Simulation summary

Within HSE06 + a hydrogenic model with r2SCAN's band mass, interstitial Ag in BiSbTe3 (P2/m) (ordered alloy) (remark: an unsure finite-size correction; a lower state may be missing; spin-orbit coupling matters here, and is left out; less sure for a partly filled d or f shell; this method missed its lab check) is found to have a transition level above valence band (+1/0) of 0.63 eV and a transition level below conduction band (+1/0) of 0.00 eV.
Within DD-RSH-CAM, interstitial Mo in antimonselite (Sb2Se3) (remark: a lower state may be missing; less sure for a partly filled d or f shell; a charge may not be stable; this method missed its lab check) is found to have a transition level above valence band (-2/-3) of 1.31 eV, a transition level below conduction band (-2/-3) of 0.06 eV, a transition level above valence band (-3/-4) of 1.31 eV and a transition level below conduction band (-3/-4) of 0.06 eV.
A vacancy–O defect pair (V(N)–O(N)) in beta-Si3N4 (N sites with 3 Si ligands, mean bond length 1.73 Å, and 3 Si ligands, mean bond length 1.74 Å, net spin moment 1 μB when the charge is +1 and 0 μB when it is 0) was studied in DFT-HSE06 (remark: one charge is never the lowest (negative U)), where its transition level above valence band (+1/0) equals 1.70 eV and its transition level below conduction band (+1/0) equals 4.07 eV.
Within r2SCAN+rVV10+SOC, a vacancy of Sn beside an adatom of H in free-standing monolayer 1T-SnS2 (remark: the same atoms are lower as another defect; such values missed their lab check) is found to have a transition level above valence band (+2/+1) of -0.69 eV, a transition level below conduction band (+2/+1) of 2.65 eV and a transition level relative to the vacuum level (+2/+1) of -7.80 eV.
A Sb–S defect pair (Sb(Si)–S(Si)) in Si (most stable geometry for each charge state) was studied in DD-r2SCAN, where its transition level above valence band (+1/0) equals 0.97 eV, its pressure coefficient of the transition level's height above the valence band (+1/0) equals -6 meV/GPa and its pressure coefficient of the transition level's depth below the conduction band (+1/0) equals -11 meV/GPa.
A S dopant on an O site in ordered Hf0.5Zr0.5O2 (Pc) (O site, 2 Hf + 1 Zr neighbours at a mean 2.11 Å, net moment 1 μB at charge +1 and 0 μB at charge 0) was studied in HISS (remark: one charge is never the lowest (negative U); this method missed its lab check), where its transition level above valence band (+1/0) equals 2.03 eV and its transition level below conduction band (+1/0) equals 4.46 eV.
A vacancy–Si defect pair (V(Ga)–Si(Ga)) in GaN (total magnetic moment 1 μB for q = +1 and 2 μB for q = 0) was studied in DD-r2SCAN (remark: the spin is unsure; may be a broken-symmetry spin state), where its transition level above valence band (+1/0) equals 1.26 eV and its transition level below conduction band (+1/0) equals 2.43 eV.
one Ni adatom on unsupported puckered single-layer SnS was studied in dielectric-dependent range-separated hybrid r2SCAN (remark: the same atoms are lower as another defect; a charge is only barely stable; such values missed their lab check), where its transition level above valence band (0/-1) equals 2.40 eV, its transition level below conduction band (0/-1) equals 0.68 eV and its transition level relative to the vacuum level (0/-1) equals -3.27 eV.
Within G0W0@r2SCAN + r2SCAN relaxation energies, an Ir dopant on a Ga site in ordered Ga0.75Al0.25P (P-43m) (ordered alloy) (remark: spin-orbit coupling matters here, and is left out; less sure for a partly filled d or f shell; a charge may not be stable; a lower state may be missing; not converged with the cell's size; not checked against measurements) is found to have a transition level above valence band (+2/+1) of 0.29 eV.
Within HSE06 on r2SCAN geometries, interstitial Rh in H-free amorphous SiOC at 9% C (most stable site in each amorphous cell, cell-averaged) (remark: not checked against measurements; the glass is a bond-switching model) is found to have a transition level above valence band (+2/+1) of 0.86 eV, a transition level above valence band (+1/0) of 2.71 eV and a transition level above valence band (0/-1) of 3.61 eV.
An Y–Ti defect pair (Y(Zr)–Ti(Zr)) in monoclinic ZrO2 (most stable geometry for each charge state) was studied in DD-r2SCAN (remark: the pair may not be bound; not checked against measurements), where its transition level above valence band (-1/-2) equals 4.38 eV, its pressure coefficient of the transition level's height above the valence band (-1/-2) equals 21 meV/GPa and its pressure coefficient of the transition level's depth below the conduction band (-1/-2) equals -19 meV/GPa.
Within HSEsol, an Al–Al defect pair (Al(Si)–Al(Si)) in low quartz (SiO2) (most stable geometry for each charge state) (remark: not checked against measurements) is found to have a transition level above valence band (+1/0) of 0.20 eV, a pressure coefficient of the transition level's height above the valence band (+1/0) of 39 meV/GPa and a pressure coefficient of the transition level's depth below the conduction band (+1/0) of 65 meV/GPa.
A Pd dopant on a Pb site in ordered PbZr0.5Ti0.5O3 (R3m) (Wyckoff 3a site, 9-fold coordinated by O, mean neighbour distance 2.77 Å) was studied in r2SCAN with HSE06 band edges (remark: a lower state may be missing; less sure for a partly filled d or f shell; a charge may not be stable; the host's gap is unsure), where its transition level above valence band (0/-1) equals 2.40 eV, its transition level below conduction band (0/-1) equals 1.48 eV, its transition level above valence band (-1/-2) equals 2.56 eV and its transition level below conduction band (-1/-2) equals 1.31 eV.
Within DFT-r2SCAN, a F–vacancy defect pair (F(i)–V(Ca)) in fluorite CaF2 (most stable geometry for each charge state) (remark: not checked against measurements) is found to have a transition level above valence band (0/-1) of 0.50 eV, a pressure coefficient of the transition level's height above the valence band (0/-1) of 23 meV/GPa and a pressure coefficient of the transition level's depth below the conduction band (0/-1) of 44 meV/GPa.
A Cd dopant on a Ga site in monoclinic Ga2O3 (Ga site with 6 O ligands, mean bond length 2.00 Å, net spin moment 2 μB when the charge is +1 and 1 μB when it is 0) was studied in HISS (remark: this method missed its lab check), where its transition level above valence band (+1/0) equals 1.13 eV and its transition level below conduction band (+1/0) equals 4.26 eV.
Within DFT-HSE06, Si on Se's site in Ge4SeS3 (P-1) (an ordered alloy) (remark: not converged with the cell's size; a charge may not be stable) is found to have a transition level above valence band (0/-1) of 0.66 eV, a transition level below conduction band (0/-1) of 0.98 eV, a transition level above valence band (-1/-2) of 0.66 eV and a transition level below conduction band (-1/-2) of 0.97 eV.
Within DD-RSH-CAM, a vanadium dopant on an In site in ordered In0.125Al0.875N (Cm) (ordered alloy) (remark: less sure for a partly filled d or f shell; this method missed its lab check) is found to have a transition level above valence band (+2/+1) of 1.35 eV, a transition level below conduction band (+2/+1) of 3.86 eV, a transition level above valence band (+1/0) of 2.34 eV and a transition level below conduction band (+1/0) of 2.88 eV.
Within DD-RSH-CAM + a hydrogenic model with r2SCAN's band mass, Al on Mg's site in MgZnO2 (Pmc21) (an ordered alloy) (remark: the host's gap may be too wide; this method missed its lab check) is found to have a transition level above valence band (+1/0) of 5.65 eV and a transition level below conduction band (+1/0) of 0.08 eV.
Within DFT-r2SCAN, a Ti–N defect pair (Ti(Si)–N(C)) in 4H-SiC (P63mc) (most stable geometry for each charge state) (remark: not checked against measurements) is found to have a transition level above valence band (+1/0) of 1.96 eV, a pressure coefficient of the transition level's height above the valence band (+1/0) of 10 meV/GPa and a pressure coefficient of the transition level's depth below the conduction band (+1/0) of -7 meV/GPa.
A Hf–Ge defect pair (Hf(Al)–Ge(Al)) in α-Al2O3 (R-3c) (most stable geometry for each charge state) was studied in DFT-HSE06 (remark: not checked against measurements), where its transition level above valence band (-1/-2) equals 6.87 eV, its pressure coefficient of the transition level's height above the valence band (-1/-2) equals 32 meV/GPa and its pressure coefficient of the transition level's depth below the conduction band (-1/-2) equals 19 meV/GPa.
Within r2SCAN with HSE06 band edges, Re on Al's site in ScAl7N8 (Cm) (an ordered alloy, on the 2a site with 4 N neighbours at a mean 1.91 Å) (remark: spin-orbit coupling matters here, and is left out; less sure for a partly filled d or f shell; a charge may not be stable; an unsure finite-size correction; the carriers may be the host's own; the host's gap may be too narrow) is found to have a transition level above valence band (+4/+3) of 0.29 eV and a transition level below conduction band (+4/+3) of 5.05 eV.
Within DD-r2SCAN, a Se dopant on an O site in bixbyite In2O3 (Ia-3) (total magnetic moment 1 μB for q = +5 and 0 μB for q = +4) (remark: it has rearranged away from the named sites; one charge is never the lowest (negative U); an unsure charge correction; the host itself traps this carrier about as well) is found to have a transition level above valence band (+5/+4) of 0.57 eV and a transition level below conduction band (+5/+4) of 2.95 eV.
Within DFT-HSE06, Ti on Al's site in zinc-blende AlAs (F-43m) (net spin 0 μB at charge +1 and 1 μB at charge 0) is found to have a transition level above valence band (+1/0) of 0.65 eV and a transition level below conduction band (+1/0) of 1.44 eV.
Within r2SCAN+rVV10+SOC, the W_Hf–V_S complex in free-standing monolayer 1T-HfS2 (remark: such values missed their lab check) is found to have a transition level above valence band (+2/+1) of 0.42 eV, a transition level below conduction band (+2/+1) of 1.15 eV, a transition level relative to the vacuum level (+2/+1) of -6.23 eV, a transition level above valence band (+1/0) of 1.24 eV, a transition level below conduction band (+1/0) of 0.33 eV and a transition level relative to the vacuum level (+1/0) of -5.40 eV.
A C dopant on an O site in A-type La2O3 (total spin moment of 1 μB in the +3 charge state and 2 μB in the +2 charge state, with a metastable structure in the +3 charge state) was studied in HISS (remark: one charge is never the lowest (negative U); this method missed its lab check), where its transition level above valence band (+3/+2) equals 2.43 eV and its transition level below conduction band (+3/+2) equals 3.46 eV.
Within DD-RSH-CAM, a Pb dopant on a Si site in hafnon (HfSiO4) (remark: spin-orbit coupling matters here, and is left out) is found to have a transition level above valence band (0/-2) of 5.58 eV and a transition level below conduction band (0/-2) of 3.31 eV.
A K dopant on a Mo site in 3R-MoS2 (R3m) was studied in DD-RSH-CAM (remark: a charge may not be stable), where its transition level above valence band (-2/-3) equals 1.21 eV and its transition level below conduction band (-2/-3) equals 0.11 eV.